DFT results

## cubic Mo3Si (trimolybdenum silicide) (Pm-3n)
PBEsol on rescaled r²SCAN geometries results
remark: not checked against measurements
area-normalized bulk ballistic conductance G_bal/A along [110] at 300 K: 0.771 ×10¹⁵ S/m²

## Pd(111) (clean surface), surface Pd atom (bonded to H and 9 Pd; level with the adsorbate-free surface's top heavy atom; one of 4 alike) beside reacted H2 (split into 2 × H (on Pd)), surface concentration Γ = 0.95 nm⁻²
RPBE ΔSCF on r²SCAN+rVV10 geometries results
remark: other products may be lower
Pd 3d5/2 core-level binding energy relative to E_F (calibrated against one experimental peak): 335.02 eV
Pd 3d5/2 core-level shift with respect to the substrate line: -0.06 eV

## Cu(hfac)2 adsorbed on Al/Cu-terminated η2-CuAl(001) (axes b < c < a), hfac: hexafluoroacetylacetonate
rev-vdW-DF2 results
remark: this method missed its lab check
ΔE_ads (negative for stable adsorption): -5.24 eV
ΔE_form, energy zero set by solid Cu and H2O, CH4, HF and H2 gases: 15.31 eV

## interstitial H near the Al2O3/Si(001) interface, 6.3 Å into the amorphous Al2O3 from interface 1, the upper (001) face of Si against Al2O3, bonded to 1 O at charge +1, bonded to 2 Al at charge -1
HSE06 results
remark: one site in one model; shallow levels aren't counted; includes a wider rearrangement of the stack
thermodynamically stable charge state across the entire band gap of Si: 1 e

## (101) surface of α-cristobalite SiO2 with 4.9 Q³ silanols/nm², band of the antisymmetric Si-O stretch of O bonded to two Si (one mode per cell) at the reacting site before the step O-SiMe3* + Si2Cl6 → O-Si(SiCl3)Cl2* + SiMe3Cl (earlier: SiMe3(NMe2) binds at O-H and loses NMe2 as HNMe2; SiCl3 = trichlorosilyl), in-plane cell area of 1.6 nm²
rev-vdW-DF2 results
mean length of the bonds involved in the stretch: 1.640 angstrom

## aqueous hydrolysis of the Si-O bond of Si(OH)2-O in the ring Si(OH)2O(SiH2O)2 (a cluster model of strained SiO2), assisted by NH3, 3 additional explicit H₂O, etchant at 1 mol L⁻¹, associative reaction path
PBE0-D3(BJ)/SMD//B3LYP-D4 results
remark: this method missed its lab check
ΔG‡(25 °C, largest rise from reactants or any earlier minimum): 49.0 kJ mol⁻¹
per-bond log10 TST rate (rate in s⁻¹) for 1 M etchant at T = 25 °C: 4.2

## OH-terminated amorphous InGaZnO4 (6.9 OH nm⁻²), band of the antisymmetric C-H stretch of CH2 bonded to C and O (3 modes per cell) at the reacting site after the step O-H* + Si(OEt)4 → O-Si(OEt)3* + EtOH, in-plane cell area of 1.2 nm²
rev-vdW-DF2 results
remark: not checked against measurements; one small patch, and a learned potential made the glass; the product may have lower forms
I_IR per cell (E ⊥ surface): 11 km/mol

## Sc single atom + V_S(top) in free-standing 1T-TiS2 monolayer
HSE06+rVV10 on r²SCAN+rVV10 geometries results
remark: not checked against measurements; a trap on the path costs more to leave
activation energy for passing through the sheet from above, starting from the landing site: 1.30 eV
energy barrier for penetration through the sheet from below, measured from the landing site: 1.82 eV

## the reaction SiCl4* → SiCl3* + Cl* on Si-terminated tetragonal MoSi2(112) precovered with 8.1 CO per nm², 1.24 nm² cell
optB88-vdW//rev-vdW-DF2 results
remark: the same calculation in rev-vdW-DF2 missed its lab check on clean surfaces' barriers; the layer has a lower arrangement that the search missed; the surface itself rearranges; counts from the reactant's rearranged layer; the top may be too high, as its layer is in a higher form than the reactant's; may include a further rebuilding of the surface
E_TS relative to the gas-phase reactant: 0.44 eV
difference in gas-referenced transition-state energy between the covered and clean surfaces (covered − clean): 0.08 eV

## O-vacancy–H complex near the interface of SiO2 on the basal polar faces of 4H-SiC, a-SiO2, 0.7 Å from interface 2 with the C-terminated (000-1) face of 4H-SiC
r²SCAN results
remark: one site in one model; the same calculation in HSE06 missed its lab check
position of the +1/0 charge transition level relative to the valence-band maximum of 4H-SiC: 0.94 eV
position of the 0/-1 charge transition level relative to the valence-band maximum of 4H-SiC: 2.28 eV

## NH2/H-terminated GaN(10-10) (one NH2 per surface Ga, one H per surface N), reaction N-Ga(NMe2)2* + NH3 → N-Ga(NH2)(NMe2)* + HNMe2 (co-reactant's ligand exchange; following N-H* + Ga(NMe2)3 → N-Ga(NMe2)2* + HNMe2; the grafted Ga is bonded to one NH and one NH2 of the surface), in-plane supercell area of 0.99 nm²
transition-state theory on HSE06-D3(BJ)//r²SCAN+rVV10 results
remark: r2SCAN+rVV10 missed its lab check on barriers; a higher saddle may lie on the way; the products lie above the transition state
log10(k/s⁻¹) from the adsorbed state at 300 °C: 6.0
log10(k/s⁻¹) from the adsorbed state at 400 °C: 6.9

## reaction Mo(CH3C(CH2)(CH3)N)((CH3)3CN)(N(CH3)2)2* → Mo((CH3)3CN)(N(CH3)2)2* + CH3C(CH2)(CH3)N* on Si-terminated Mo5Si3(110)
r²SCAN+rVV10//rev-vdW-DF2 results
remark: this method puts whole depositions too far uphill
ΔE_r (each adsorbed species calculated separately): -1.22 eV